Computed values

With r2SCAN+rVV10, we obtain for a parallel bilayer of WSe2 with its upper layer shifted 5/12 of the cell's long diagonal from AbA AbA stacking (at -4% biaxial strain, sites lettered from the bottom, anions in capitals, AbA BcB is at 1/3) (remark: not checked against measurements) a total energy minus that of the AbA BcB stacking sequence of 6.73 meV per unit cell, a van der Waals gap (distance between facing atomic planes) of 3.402 Å and an electrostatic potential difference (vacuum above minus vacuum below) of -21.3 mV.